Calculated properties

Task: estimate the RPA+rSE@PBEsol//r2SCAN+rVV10 result for SiCl4 on an amorphous SiO2 film surface with [OH] = 4.1 nm⁻² (molecular adsorption, coverage 0.69 nm⁻²) (remark: not checked against measurements; one small patch, and a learned potential made the glass; the surface is metastable, as it has a lower form).
Answer: adsorption energy (negative if bound) -0.56 eV